| Compound | System | Functional | Remark | Shortest Co_ads–Ti_surf bond distance [Å] |
|---|---|---|---|---|
| dicobalt hexacarbonyl tert-butylacetylene adsorbed on bare TiN(111), ending in Ti | coverage 0.68 per nm², intact | rev-vdW-DF2 | partly dissociated, with a bond stretched by over 18%; at best metastable, as a reacted form is lower in r2SCAN+rVV10 | 2.57 |